Task: estimate the PET-OMAD-S (machine-learned potential) result for tetragonal CsPbBr2Cl (P4/mmm).
Answer: Debye temperature from elastic wave velocities 128.0 K

Task: estimate the PET-OMat-S (machine-learned potential) result for CoNiP2 (Pmma).
Answer: Debye temperature from elastic wave velocities 495.6 K

Task: estimate the MACE-MPA-0 (machine-learned potential) result for tetragonal Cd2TeSe (P-4m2).
Answer: Debye temperature from elastic wave velocities 159.6 K

Q: What does GGA-PBEsol give for monoclinic Cu3In2AlO6 (C2/m)?
A: The Debye temperature from elastic wave velocities is 401.8 K.